Calculations on MgRuP (magnesium ruthenium phosphide) (P-62m, No. 189) with r2SCAN yield a dNN(Ru–P) of 2.38 Å and a dNN(Mg–P) of 2.62 Å.

Calculations on La₃RhGa₃Ge₂ (lanthanum rhodium gallium germanide) (P-62m, No. 189) with r2SCAN yield a dNN(Rh–Ga) of 2.72 Å, a dNN(Ga–Ge) of 2.94 Å and a dNN(La–Rh) of 2.96 Å.

Calculations on Tc₂Cl₈F (C2/m, No. 12) with r2SCAN+rVV10 yield a dNN(Tc–F) of 2.02 Å and a dNN(Tc–Cl) of 2.22 Å.

Calculations on Zr₆ZnC₄ (zirconium zinc carbide) (Cmcm, No. 63) with r2SCAN yield a dNN(Zr–C) of 2.26 Å and a dNN(Zr–Zn) of 2.71 Å.

Calculations on CrV₂O₆ (chromium vanadium oxide) (C2/m, No. 12) with r2SCAN+U yield a dNN(V–O) of 1.72 Å and a dNN(Cr–O) of 1.96 Å.

With r2SCAN, we obtain for PIO₄ (C2/c, No. 15) a dNN(P–O) of 1.54 Å and a dNN(I–O) of 2.13 Å.

Calculations on Na₂TiSe₃ (sodium titanium selenide) (C2/m, No. 12) with r2SCAN yield a dNN(Ti–Se) of 2.57 Å and a dNN(Na–Se) of 2.82 Å.

With r2SCAN, we obtain for BaAu₂InSn intermetallic (P4/nmm, No. 129) a dNN(Au–In) of 2.76 Å, a dNN(Au–Sn) of 2.83 Å and a dNN(Ba–Au) of 3.64 Å.

With r2SCAN, we obtain for AgAu₄Zn₄ intermetallic (I4/m, No. 87) a dNN(Au–Zn) of 2.64 Å and a dNN(Ag–Zn) of 2.82 Å.

With r2SCAN, we obtain for SrZnB₂O₅ (C2, No. 5) a dNN(B–O) of 1.36 Å, a dNN(Zn–O) of 1.95 Å and a dNN(Sr–O) of 2.56 Å.

With r2SCAN+rVV10, we obtain for HoUSe₄ (holmium uranium selenide) (C2/m, No. 12) a dNN(U–Se) of 2.72 Å and a dNN(Ho–Se) of 2.84 Å.

Calculations on CePtH₅ (cerium platinum hydride) (Imm2, No. 44) with r2SCAN yield a dNN(Pt–H) of 1.64 Å and a dNN(Ce–H) of 2.37 Å.

With r2SCAN+rVV10, we obtain for CaLaO₂I (P2₁/m, No. 11) a dNN(La–O) of 2.22 Å, a dNN(Ca–O) of 2.26 Å and a dNN(Ca–I) of 3.33 Å.

With r2SCAN, we obtain for DyIrF₇ (dysprosium iridium fluoride) (P2₁, No. 4) a dNN(Ir–F) of 1.92 Å and a dNN(Dy–F) of 2.14 Å.

Calculations on Ra₃Sc₄O₉ (radium scandium oxide) (R-3m, No. 166) with r2SCAN yield a dNN(Sc–O) of 2.09 Å and a dNN(Ra–O) of 2.74 Å.

With r2SCAN, we obtain for NpTiS₃ (neptunium titanium sulfide) (Pnma, No. 62) a dNN(Ti–S) of 2.38 Å and a dNN(Np–S) of 2.92 Å.